DFT results

Q: What does DFT-r2SCAN give for an ordered alloy with Au on 1 of 16 W sites in W (Im-3m) (charge-neutral W15Au cell with Pm-3m symmetry, uniaxial tensile loading along [100], all other stress components relaxed to zero) (remark: not checked against measurements; the functionals may not fail in the same way; earlier instabilities weren't tested)?
A: The ideal tensile strength (first peak of the true stress) is 22.7 GPa, the engineering tensile strain at the peak stress is 16.3 % and the change in the ideal tensile strength from the pure host's is -29.7 %.